Calculated properties

Calculations on the gas-phase reaction AlEt2Cl → AlEtCl + Et with r2SCAN-D4//PBE0-D3(BJ) (remark: not checked against measurements) yield a reaction enthalpy for bond cleavage at 298 K of 290.5 kJ mol⁻¹. Calculations on a C atom (in C8H20HfN2; bonded to 2 H, N and C; one of 4 alike) of the adsorbed product of the step O-H* + O-Hf(NEt2)3* → (O)2Hf(NEt2)2* + HNEt2 (earlier: Hf(NEt2)4 binds at O-H and loses NEt2 as HNEt2) on SiO<sub>2</sub> (amorphous, 4.1 surface OH per nm²) (surface coverage 0.69 nm⁻²) with PBEsol ΔSCF on r2SCAN+rVV10 geometries (remark: not checked against measurements; one small patch, and a learned potential made the glass; the surface is metastable, as it has a lower form; the product may have lower forms) yield a core-level C 1s binding-energy shift (relative to C bonded to 2 H, N and C in gaseous Hf(NEt2)4) of -0.07 eV. With rev-vdW-DF2, we obtain for CF<sub>2</sub> on bare C54-phase TiSi<sub>2</sub>(001) (coverage 0.64 per nm², reacted: split into CF (on Si and Ti) and F (on Ti), 1 C-F bond opened) (remark: not checked against measurements; the thin slab distorts; the surface is metastable, as it has a lower form; other products may be lower) a reactive adsorption energy relative to the gas-phase molecule (negative = exothermic) of -5.24 eV. Calculations on the gas-phase dissociative ionization e⁻ + CoCl2(py) → CoCl(py)⁺ + Cl + 2 e⁻ (py: pyridine) with r2SCAN-D4//ωB97X-D3(BJ) (remark: not checked against measurements) yield a thermodynamic threshold (T = 0 K) of 10.73 eV. With B2GP-PLYP-D3(BJ)//ωB97X-D3(BJ), we obtain for gas-phase SiH<sub>2</sub>ClBr fragmenting into SiHClBr and atomic hydrogen (remark: not checked against measurements) a bond dissociation energy at 0 K of 3.75 eV. With transition-state theory on r2SCAN+rVV10, we obtain for the reaction Si-O + HF → Si-F + H-O of one molecule with one Si-O bond in amorphous organosilicate dielectric (SiCOH) with a CH<sub>2</sub> bridge fraction of 0.25 (model composition Si<sub>32</sub>C<sub>16</sub>O<sub>48</sub>H<sub>32</sub>) (single site chosen for a low-energy transition state: bond length 1.63 Å, Si under attack with 3 O and 1 C neighbors, departing O with 2 Si neighbors and a bond angle of 138°) (remark: not checked against measurements; the glass is a bond-switching model; may be several orders of magnitude too high; the highest of 2 saddles; no tunnelling or back reaction) a common logarithm of the rate constant in s⁻¹ at T = 25 °C, given a molecule neighboring the bond of -2.0 and a log10 of the rate in s⁻¹, normalized per bond, at the equilibrium gas loading for 1 bar and 25 °C of -2.0. Calculations on adsorbed W(CO)<sub>6</sub> on bare Cu(111) (molecular adsorption, coverage 1.14 nm⁻²) with r2SCAN+rVV10 (remark: at best metastable, as a reacted form is lower in r2SCAN+rVV10) yield a distortion energy of the surface on adsorption of 0.11 eV, an energy cost of distorting the adsorbate from its free geometry to its adsorbed geometry of 1.71 eV, an adsorbate-surface interaction energy relative to the deformed fragments of -2.34 eV and a change in nonlocal dispersion energy on adsorption of -0.82 eV. Calculations on an added hydrogen atom in amorphous TiSi (averaged over supercells, no ZPE correction) with PBEsol on rescaled r2SCAN geometries (remark: not checked against measurements; a learned potential made the glass) yield a solution energy per atom at the most stable site relative to H<sub>2</sub> gas of -0.65 eV. Calculations on CaPdIn<sub>4</sub> (Cmcm) (r²SCAN geometry, a < c < b setting) with LAK + Boltzmann transport with a constant mean free path (remark: the same calculation in r2SCAN missed its lab check) yield an initial slope dρ_H/dB of the ordinary Hall resistivity for B ∥ a at 295 K (negative if electron-like) of 3.05 ×10⁻¹⁰ m³/C, an ordinary R<sub>H</sub> at 295 K (H ∥ b, low-field limit, negative if electron-like) of 0.594 ×10⁻¹⁰ m³/C, an ordinary weak-field Hall coefficient at 295 K with the field along the c axis (negative for electron-like carriers) of 3.27 ×10⁻¹⁰ m³/C and a 295 K ordinary Hall coeff. (low field, avg. over directions, − for electrons, + for holes) of 2.31 ×10⁻¹⁰ m³/C. With TASK, we obtain for CaCu5-type LaCu<sub>5</sub> (P6/mmm) (remark: not checked against measurements) a (ρ₀λ)_a, constant mean free path of 13.7 ×10⁻¹⁶ Ω m², a ρλ along the c axis at constant λ of 6.46 ×10⁻¹⁶ Ω m² and an orientation-averaged ρ₀λ figure of merit in the constant-mean-free-path approximation of 9.98 ×10⁻¹⁶ Ω m². Calculations on a Zn atom (bonded to 4 O at 1.95 to 2.27 Å) in amorphous indium-zinc oxide (1:1 In:Zn) (defect-free quenched configuration #4) with HSE06 on r2SCAN geometries (remark: such values missed their lab check; a learned potential made the glass) yield a ⁶⁷Zn NQCC (C_Q) of 27.6 MHz. With scalar-relativistic r2SCAN, we obtain for an isolated pair of neutral Zr and Tc atoms (lowest electronic state found) an energy difference ΔE between the second-lowest and lowest electronic configurations found at a separation of 0.3 Å of 0.69 eV, an energy difference ΔE between the second-lowest and lowest electronic configurations found at a separation of 0.4 Å of 0.76 eV, an energy difference ΔE between the second-lowest and lowest electronic configurations found at a separation of 0.45 Å of 0.11 eV, an energy difference ΔE between the second-lowest and lowest electronic configurations found at a separation of 0.5 Å of 0.71 eV, an energy difference ΔE between the second-lowest and lowest electronic configurations found at a separation of 0.6 Å of 0.61 eV and an energy difference ΔE between the second-lowest and lowest electronic configurations found at a separation of 0.7 Å of 0.54 eV. Calculations on the loss of one O atom from adsorbed CH<sub>3</sub>C(O)CC(CH<sub>3</sub>)O to the Al/Ni-terminated NiAl(110) surface, leaving CH<sub>3</sub>CCC(CH<sub>3</sub>)O* and O* with r2SCAN+rVV10//rev-vdW-DF2 (remark: not checked against measurements) yield a ΔE of reaction with adsorbates at infinite separation of -0.39 eV. With hybrid DFT (HSE06), we obtain for an interstitial N2 molecule in amorphous In-Zn oxide (In:Zn = 1:3) (at a site beside a void where it rests at charge 0 as an N2 molecule, with N bonded to Zn at 2.27 Å, and N bonded to no metal, Fermi level at the conduction band minimum, against N2 gas) (remark: a learned potential made the glass; not checked against measurements; without dispersion; one site in one model) an E^f (q = 0) of 1.67 eV. With r2SCAN+rVV10 with HSE06 band edges, we obtain for N in an interstitial position (N<sub>i</sub>) in wurtzite cadmium(II) selenide (remark: a lower state may be missing) a highest stable defect charge state of 1 e. Calculations on a Hf-on-Ge substitution (HfGe) in alpha-quartz germanium(IV) oxide (ground-state structure at each charge state q) with HSEsol (remark: the supercell may bias an open shell's anisotropy; not checked against measurements) yield a dE_f/dε_∥ ((001) biaxial strain, tension positive, charge state +1, E<sub>F</sub> = E<sub>VBM</sub>) of -36 meV/%, a minimum ∂E<sub>form</sub>/∂ε over orientations, uniaxial tension along [100] with lateral relaxation, charge state +1, Fermi level at E<sub>v</sub> of -33 meV/% and a maximum strain derivative of the defect formation energy over orientations, uniaxial tension along [100], charge state +1, Fermi level at the VBM of 22 meV/%. With rev-vdW-DF2, we obtain for the reaction of adsorbed TaCl<sub>5</sub> with adsorbed Si to form adsorbed TaCl<sub>4</sub> and adsorbed SiCl on the Si-terminated (10-12) facet of TaSi<sub>2</sub> (remark: the barrier may be far too high, as the path may not begin at the reactant's lowest pose) a transition-state Ta–Cl bond length for the bond being broken of 2.44 angstrom, a length of the forming Cl-Si bond in the transition state of 2.75 angstrom, a ν‡ (magnitude of the imaginary frequency, fixed slab) of 31 1/cm, a transition-state net Bader charge of the adsorbate of -1.04 e and a ZPE(TS) − ZPE(reactant state) of -0.03 eV. With DFT (PBEsol), we obtain for tetragonal (P42/nmc) HfO2 with Y on 6.25% of the cation sites, Si on 3.12% of the cation sites and compensating vacancies on 1.56% of the O sites (stress-free, one quasi-random Hf29Y2SiO63 cell) (remark: the same calculation in r2SCAN+rVV10 missed its lab check) a mean static k value at fixed strain of 41.2, a smallest principal component of the clamped static dielectric tensor of 22.8, an intermediate principal static dielectric constant at constant strain of 43.7 and an ε<sub>max</sub>^S (static, largest principal value) of 57.2. With r2SCAN on r2SCAN+rVV10 geometries, we obtain for an N atom (in H3N2; bonded to 2 H and N, and to Ir of the surface) of the adsorbed product of the step N2H4 → NHNH2* + H* (N2H4 dissociates at a bond to H) on bare Ir(111) surface (surface coverage 0.98 nm⁻²) (remark: the product may have lower forms) a Bader charge on N in the ground state of -0.80 e, an atoms-in-molecules (AIM) charge on N with the core vacancy present and its charge counted of -1.00 e and a Bader electrons gained by the adsorbate upon core-hole creation (overestimates the charge transfer) of 0.64. With r2SCAN+rVV10, we obtain for an inhibitor layer of pivalic acid (bound by tBuCOOH + OH* → C5H9O2* + H2O) on amorphous HfO2 with 6.7 OH per nm² (1.19 nm² cell) (remark: this method missed its lab check on layers' densities and losses; one patch of a glass that a learned potential made) a differential adsorption reaction energy per molecule, 0 → 0.8 molecules/nm² (negative = exothermic) of -0.73 eV, a differential adsorption reaction energy per molecule, 0.8 → 1.7 molecules/nm² (negative = exothermic) of -0.89 eV, a differential adsorption reaction energy per molecule, 1.7 → 2.5 molecules/nm² (negative = exothermic) of -0.80 eV, a differential adsorption reaction energy per molecule, 2.5 → 3.3 molecules/nm² (negative = exothermic) of -0.68 eV and a differential adsorption reaction energy per molecule, 3.3 → 4.2 molecules/nm² (negative = exothermic) of 0.57 eV. Calculations on a single Rh atom adsorbed on Rh(111) with 6.0 preadsorbed N atoms per nm² (1.01 nm² of surface per periodic cell) with rev-vdW-DF2 (remark: the layer has a lower arrangement that the search missed) yield a nearest-neighbour distance from adsorbate Rh to surface Rh of 2.60 angstrom. Calculations on the dissociation of RuCl3(NH2) into RuCl2(NH2) and Cl in the gas phase with ωB97M-V//ωB97X-D3(BJ) (remark: not checked against measurements) yield a bond dissociation energy at 0 K of 2.57 eV. Calculations on a single gas-phase pair of neutral F and Tl atoms (lowest state found, referenced to the free atoms) with scalar-relativistic Hartree-Fock (remark: not checked against measurements; lacks spin-orbit coupling, which matters here) yield a pair potential V(r) at r = 0.9 Å of 139.3 eV, a pair potential V(r) at r = 1 Å of 88.27 eV, a pair potential V(r) at r = 1.1 Å of 55.67 eV, a pair potential V(r) at r = 1.2 Å of 34.20 eV, a pair potential V(r) at r = 1.3 Å of 19.70 eV and a pair potential V(r) at r = 1.4 Å of 10.47 eV. Calculations on Co(0001): cyclo[CH<sub>2</sub>CH<sub>2</sub>CH<sub>2</sub>CH<sub>2</sub>CH<sub>2</sub>CH]* → cyclo[CH<sub>2</sub>CH<sub>2</sub>CH<sub>2</sub>CH<sub>2</sub>CHCH]* + H* with RPBE//rev-vdW-DF2 yield an E<sub>a</sub> from the adsorbed reactant of 0.41 eV. Calculations on an O vacancy with added 2 H near the interface of amorphous SiO2 on amorphous InGaZnO4 (0.7 Å into the amorphous InGaZnO4 from interface 2) with hybrid DFT (HSE06) (remark: one site in one model; a lower structure may be missing; the passivant doesn't stay bonded at the defect; includes a wider rearrangement of the stack; an unsure charge correction; its depth differs with its charge; not checked against measurements) yield a binding energy (positive if bound) relative to 2 separate atoms of interstitial H 4.1 Å into the amorphous SiO<sub>2</sub>, Fermi level at the VBM of amorphous InGaZnO<sub>4</sub> of 1.42 eV and a binding energy relative to 2 separated H interstitials 4.1 Å deep in amorphous SiO<sub>2</sub> (positive for binding), with the Fermi level at the a-InGaZnO<sub>4</sub> CBM of 1.42 eV. With DFT (PBEsol), we obtain for V_Al–V_Y complex in Al<sub>3</sub>Y (P6<sub>3</sub>/mmc) (remark: not checked against measurements) a pairing energy (Al vacancy and Y vacancy, positive if bound) of 0.09 eV. Calculations on a single gas-phase pair of neutral Fe and I atoms (lowest electronic state obtained, classical binary collision, repulsive part of the potential only, energy in the centre-of-mass frame) with scalar-relativistic LDA (remark: not checked against measurements) yield a σ<sub>m</sub> at 100 eV of 4.39 Å², a σ<sub>m</sub> at 300 eV of 2.79 Å², a σ<sub>m</sub> at 1000 eV of 1.50 Å² and a σ<sub>m</sub> at 3000 eV of 0.793 Å². With ωB97X-D3(BJ), we obtain for gaseous LaCl3(OMe2)⁺ (doublet, cation of: trichloro(dimethyl ether)lanthanum) a minimum center–ligand bond length r(La–Cl) of 2.539 angstrom, a longest La–Cl distance from the central atom to a ligand of 2.717 angstrom, a La–O distance of 2.433 angstrom, a smallest angle subtended at lanthanum by two bonded chlorine atoms of 58 deg, a largest ∠Cl–La–Cl of 127 deg and a minimum Cl-La-O angle of 102 deg. With r2SCAN-D4//ωB97X-D3(BJ), we obtain for the CH<sub>3</sub>CFCF<sub>3</sub>⁺ + F + 2e⁻ channel in electron ionization of gaseous CF<sub>3</sub>CF<sub>2</sub>CH<sub>3</sub> (parent molecule: 1,1,1,2,2-pentafluoropropane) a thermodynamic threshold (T = 0 K) of 13.47 eV. With BEEF-vdW on rescaled rev-vdW-DF2 geometries, we obtain for substitutional Rh at the Co site 3.8 Å below the Si-terminated CoSi<sub>2</sub>(111) surface (remark: the same calculation in rev-vdW-DF2 missed its lab check on pure metals; the thin clean slab is slightly more stable with its upper planes slid) a Rh-for-Co substitutional energy E<sub>subst</sub> (reference states: pure solid Rh, pure ferromagnetic solid Co) of 0.05 eV. With DFT (r2SCAN), we obtain for Mo solute at the coincidence interface between Ru(0001) and Ti(0001) (areal solute density 1/1.01 nm⁻², commensurate 16:13 surface cells, θ = 13.9°, ε(Ti) = 2.2%, 2.2%) (remark: this method missed its lab check; an idealized interface, with no sites tried inside the Ti; the conductor would break within itself first) an effect of solute on work of separation, per solute atom, Rice-Wang (positive = cohesion-enhancing, negative = embrittling), Ti-side fracture surface carrying the solute of 2.12 eV and a Δ(2γ_int), solute on the Ti fracture surface of 0.34 J m-2. With transition-state theory on HSE06//r2SCAN+rVV10 with r2SCAN+rVV10's prefactor, we obtain for a single Cu adatom on monolayer MoTe2 (remark: the same calculation in r2SCAN+rVV10 missed its lab check on barriers; the program warned about an electronic state) a single-path hopping rate in the most favourable direction at 25 °C of 8.7e+07 s⁻¹, a single-path hopping rate in the most favourable direction at 100 °C of 8.1e+08 s⁻¹, a single-path hopping rate in the most favourable direction at 250 °C of 1e+10 s⁻¹ and a single-path hopping rate in the most favourable direction at 400 °C of 4.3e+10 s⁻¹.